First-principles data

[r²SCAN and r²SCAN+U] majindeite (Mg2Mo3O8): refractive indices for light polarised (across c) = 2.545, refractive indices for light polarised (along c) = 1.917
[r2SCAN] SrAg2SiS4 (space group I222): refractive indices for light polarised (along a) = 2.485, refractive indices for light polarised (along b) = 2.423, refractive indices for light polarised (along c) = 2.272